DFT results

ordered Hf₀.₅Zr₀.₅O₂ (Pc, #7), H interstitial paired with the H interstitial (Hᵢ–Hᵢ), polar orthorhombic phase, Hf and Zr in alternate (001) planes, charge -1, spin 1/2, about C1 symmetry, nucleus: Zr with 7 O at 2.06 to 2.33 Å and 1 H at 2.22 Å, 3.71 Å from the atom with the most spin by HSE06 (remark: hardly checked against measurements for such a metal; this charge is never the stable one; the orbital term is left out, and may be large; the isotropic part lacks core polarization) => ⁹¹Zr anisotropic hyperfine coupling constant b (A∥ = a + 2b) -6.20 MHz
m-zirconia, Zr vacancy defect (Vac_Zr), charge -1, spin 1/2, about C1 symmetry, nucleus: Zr with 7 O at 2.06 to 2.28 Å, 5.8 Å from the atom with the most spin by r2SCAN on HSE06 geometries (remark: the state is in doubt; the isotropic part lacks core polarization; in a test radical the isotropic part was over 25% off the all-electron value) => ⁹¹Zr anisotropic hyperfine coupling constant b (A∥ = a + 2b) -0.12 MHz